With GGA-PBEsol, we obtain for the point defect F_O in anti-CdCl2-type dicesium oxide (doped with 14.3% fluorine and biaxially strained by +2% in the (0001) plane) a unit cell dimension a of 4.207 Å, a c-axis lattice parameter of 25.97 Å, a ⟨d_NN⟩ (dopant site, 6-fold coordination) of 2.955 Å and an atomic volume change ΔΩ/Ω_0 of 28.06 %.

Calculations on WMoS3Se [#156] with r²SCAN+D3(BJ) yield a unit cell dimension a of 3.199 Å and a c-axis lattice parameter of 12.53 Å.

With GGA-PBE, we obtain for the point defect Sb_Ru in cubic ruthenium ditelluride (site fraction 1/8) (remark: doubtful: it includes the strain energy of another functional's geometry) a ΔE_sub of 1.88 eV.

With PBE+D3(BJ), we obtain for a two-dimensional structure of NbSe2 (niobium(IV) selenide) [#194] (thickness of 4 layers) a cleavage energy E_cl of 0.58 J/m².

Calculations on Al substituting for Cd (site 2 of 3) in Cd5ZnSe6 [R3] (1 in 10) with GGA-PBEsol yield a calculated widest gap in the density of states around E_F of 0.498 eV and a calculated E_gap (HOMO-LUMO) of 0.000 eV.

Calculations on rock-salt lithium iodide(001) (t_film = 8.9 Å) with GGA-PBEsol yield a mean NN distance of 2.887 Å, a slab thickness between the outermost nuclei of 6.048 Å and a shortest nearest-neighbor distance of 2.811 Å.

Calculations on SnSi2 [I-4m2] with SCAN (remark: doubtful: it includes the strain energy of another functional's geometry) yield a formation energy per atom of 0.19 eV/atom.

With HSE, we obtain for half-Heusler LiCdAs(110) (t_film = 4.5 Å) a calculated E_g of 1.67 eV.

With WC, we obtain for the point defect Se_Sb in CuAu-I-type Ga2SbAs (site fraction 1/8) (remark: doubtful) a ΔE_sub of -0.30 eV.

Calculations on the point defect V_Nb (q = 0) (3-fold site) in Nb3AlC2 [#194] (simulation box of 48 atoms) with GGA-PBEsol yield an average nearest-neighbor outward relaxation at the defect site of -0.013 Å and a max. displacement of host atoms of 0.091 Å.

With GGA-PBE, we obtain for the (100) face of lautite (CuAsS) [#62] (t_film = 22.9 Å) (remark: doubtful: the gap is so narrow that the bands may be crossed or inverted) a calculated E_g of 0.02 eV.

Calculations on the point defect Bi_Pb in PbSnSe2 [#166] (site fraction 1/7) with MACE-MPA-0 (machine-learned potential) yield a ΔE_sub of 0.54 eV.

With GGA-PBEsol, we obtain for HfTiGe2Si2(110) [#22] (t_film = 4.4 Å) (remark: doubtful: it includes the strain energy of another functional's geometry) a surface energy of 1.68 J/m².

With PBE+D3(BJ), we obtain for Li2AgSn2(001) [#141] (t_film = 9.9 Å) (remark: doubtful: it includes the strain energy of another functional's geometry) a surface energy of 1.29 J/m².

Calculations on the point defect O_i (q = 0) in TaC (tantalum(IV) carbide) [#139] (biaxially strained by -1.6% in the (001) plane, cell of 32 atoms) with GGA-PBE yield a max. displacement of host atoms of 0.340 Å.

Calculations on a two-dimensional structure of ScSbS2Te with GGA-PBE (remark: doubtful) yield an ionisation energy of 6.02 eV.

Calculations on a neutral P interstitial in Al3GaP4 [P-43m] (32-atom cell) with GGA-PBE yield a max. displacement of host atoms of 1.099 Å.

With r²SCAN, we obtain for HfSiO4 (hafnium(IV) silicate) [#65] a formation energy per atom of -3.22 eV/atom. When HfSiO4 (hafnon (zircon structure), I41/amd) is measured, the formation enthalpy is -3.5422 eV/atom (298 K, drop solution calorimetry).

With LDA, we obtain for a (110) film of CaAu2Cd (about 7 Å thick, with In for the outermost Ca) (remark: doubtful) a density of states within about 0.2 eV of the Fermi energy of 0.304 states/eV per atom.

Calculations on the point defect Si_Al (4-fold site) in θ-aluminum(III) oxide [#12] (site fraction 1/12) with GGA-PBE yield a unit cell dimension a of 12.03 Å, a unit-cell edge length b of 2.944 Å, a c-axis lattice parameter of 5.709 Å, a ⟨d_NN⟩ (dopant site, 4-fold coordination) of 1.688 Å and an atomic volume change ΔΩ/Ω_0 of 1.556 %.

With r²SCAN, we obtain for PtNiSi2(010) [#26] (t_film = 5.7 Å) an electron work function of 4.77 eV.

Calculations on a two-dimensional structure of Ge2SiH with HSE yield an E_vac − E_CBM of 3.31 eV.

With PET-OMAD-S (machine-learned potential), we obtain for the (0001) surface of C40 NbSi2 [P6422] (11.0 Å film) a surface energy of 2.13 J/m².

With LDA, we obtain for ZrTiO4 (zirconium titanate) [#7] a volume of 10.5 Å^3/atom.